Calculated properties

When gaseous InMe(hfac) (name: (hexafluoroacetylacetonato)(methyl)indium) is calculated with ωB97M-V//ωB97X-D3(BJ), the E(cation//cation) − E(cation//neutral) is -1.26 eV and the anion relaxation energy (E_relaxed − E_neutral geometry) is -0.61 eV.
When gaseous W(NtBu)2(NMe2) (name: bis(tert-butylimido)(dimethylamido)tungsten) is calculated with ωB97M-V//ωB97X-D3(BJ), the E(cation//cation) − E(cation//neutral) is -0.55 eV and the anion relaxation energy (E_relaxed − E_neutral geometry) is -0.16 eV.
We ran ωB97M-V//ωB97X-D3(BJ) on gaseous InO (name: indium monoxide) and found that its change in cation energy upon optimization from the neutral structure to loosely bound fragments is -0.15 eV and its anion relaxation energy (E_relaxed − E_neutral geometry) is -0.29 eV.
When gaseous InI2 (name: indium diiodide) is calculated with ωB97M-V//ωB97X-D3(BJ), the E(cation//cation) − E(cation//neutral) is -0.81 eV and the anion relaxation energy (E_relaxed − E_neutral geometry) is -0.69 eV.
We ran ωB97M-V//ωB97X-D3(BJ) on gaseous Nb(SH) (name: (sulfanyl)niobium) and found that its E(cation//cation) − E(cation//neutral) is -0.02 eV.
When gaseous Nb(NH2)5 (name: pentaamidoniobium) is calculated with ωB97M-V//ωB97X-D3(BJ), the E(cation//cation) − E(cation//neutral) is -0.99 eV.
We ran ωB97M-V//ωB97X-D3(BJ) on gaseous In(hfac) (name: (hexafluoroacetylacetonato)indium) and found that its E(cation//cation) − E(cation//neutral) is -0.67 eV and its anion relaxation energy (E_relaxed − E_neutral geometry) is -0.53 eV.
When gaseous ZrCpBr3 (name: tribromo(cyclopentadienyl)zirconium) is calculated with ωB97M-V//ωB97X-D3(BJ), the E(cation//cation) − E(cation//neutral) is -0.35 eV and the anion relaxation energy (E_relaxed − E_neutral geometry) is -0.43 eV.
We ran ωB97M-V//ωB97X-D3(BJ) on gaseous CuCp(C2H4) (name: (cyclopentadienyl)(ethylene)copper) and found that its E(cation//cation) − E(cation//neutral) is -0.14 eV.
We ran ωB97M-V//ωB97X-D3(BJ) on gaseous AlH2Ph (name: dihydrido(phenyl)aluminium) and found that its E(cation//cation) − E(cation//neutral) is -0.24 eV and its anion relaxation energy (E_relaxed − E_neutral geometry) is -0.12 eV.
We ran ωB97M-V//ωB97X-D3(BJ) on gaseous SbFBr2 (name: dibromofluoroantimony) and found that its E(cation//cation) − E(cation//neutral) is -0.37 eV and its anion relaxation energy (E_relaxed − E_neutral geometry) is -1.45 eV.
We ran ωB97M-V//ωB97X-D3(BJ) on gaseous SOI2 (name: diiodooxosulfur) and found that its ΔE_relax (cation, neutral geometry → rearranged cation geometry) is -0.42 eV and its anion relaxation energy (E_relaxed − E_neutral geometry) is -1.12 eV.